## zincblende AlP, +1.2% shear strain between [110] and [001]
DFT-PBE results
calculated minimum direct band gap: 3.201 eV
experimental value: unstrained AlP (F-43m): smallest direct gap = 3.6 eV (298 K, at zone centre)